DFT results

Cu2GeSTe2 (Imm2); PET-OMat-S (machine-learned potential); lowest optical phonon at the zone centre (negative if imaginary) 51.14 cm⁻¹
Hg$_{3}$Zn$_{2}$STe$_{4}$ (Cm, #8); DFT-PBEsol; volume 30 Å³ per atom
Mg$_{2}$LaScMn$_{4}$Al$_{2}$ (C222, #21); DFT-PBEsol (remark: doubtful); mean distance to the nearest neighbour 2.423 Å; lattice constant b 10.25 Å
ScCoAl$_{5}$ (P4/mmm, #123); HSE12s+SOC; calculated band gap 0.0 eV
SrLaLiSSe2 (Cmcm); DFT (r2SCAN); highest zone-centre vibration of the computed cell 422.9 cm⁻¹
KPt$_{2}$As$_{2}$ (I4/mmm, #139), lattice parameters set to KCo$_{2}$As$_{2}$ values; PET-OMat-S (machine-learned potential); lowest optical phonon at the zone centre (negative if imaginary) 27.75 cm⁻¹
Ba$_{3}$Sr$_{3}$O$_{2}$S$_{4}$ (Cm, #8); DFT-PBEsol; static permittivity 27
SrSn$_{2}$ (Pnma, #62); AM05; density of states within about 0.4 eV of the Fermi level 0.330 states/eV per atom
Mo$_{3}$Ta$_{2}$NbC$_{6}$ (P$\bar{3}$m1, #164); DFT (LDA) (remark: doubtful: it includes the strain energy of another functional's geometry); energy of formation -0.3 eV per atom
YFe$_{2}$GeSi (I4mm, #107), biaxial ε$_{∥}$ = +1.5%, (001) plane; hybrid DFT (HSE06) (remark: doubtful: it relaxed to a cell whose proportions differ from the given one's by over 8%); net moment 1.1 μB per atom
ZnPbBi$_{2}$ (I$\bar{4}$2d, #122), lattice parameters set to ZnSnBi$_{2}$ values; v2-sregTM; calculated band gap 0.0 eV
SrAgIn (C2/m, #12); DFT (r2SCAN); lattice constant a 11.18 Å; lattice constant b 4.985 Å; lattice constant c 8.019 Å; density 6.207 g/cm³; mean distance to the nearest neighbour 3.023 Å; β of the conventional cell 132.0 °